Computed values

Q: What does a photovoltaic cell's simulation (drift-diffusion, with HSE06's gap and AMSET on r2SCAN's bands) give for chalcopyrite magnesium silicon phosphide (light: sun, lifetime: 1, gap: HSE06, bands: semilocal)?
A: The power conversion efficiency (PCE) under sunlight is 4.1 %, the Voc under sunlight is 1.20 V, the Isc per watt of incident sunlight is 42 mA/W and the J–V curve fill factor under solar irradiation is 82 %.